monoclinic C6H14Cl4CoN2 in P2_1/c by LDA (remark: doubtful: it includes the strain energy of another functional's geometry) -> formation energy -0.48 eV/atom
ScTaZn4 in P63mc by r2SCAN-L -> formation energy -0.11 eV/atom
monoclinic BaLi2SiSTeSe2 in Cm by HSE06 -> formation energy -1.32 eV/atom
monoclinic Ga3Rh2Mg2 in C2/m by PBEsol -> formation energy -0.54 eV/atom
CuBi3O6 in P2/m by r2SCAN -> formation energy -1.12 eV/atom
Mg2TiO4 in P4322 by PBEsol -> formation energy -2.94 eV/atom [experiment: Mg2TiO4 (Fd-3m): formation enthalpy -2164 kJ/mol, or -3.2046 eV/atom (298 K)]
cubic Al2AgNi in Fm-3m by RPA@PBEsol (remark: doubtful: it includes the strain energy of another functional's geometry) -> formation energy -0.25 eV/atom
rhombohedral CoMo in R-3m by LDA (remark: not the ground state) -> formation energy 0.21 eV/atom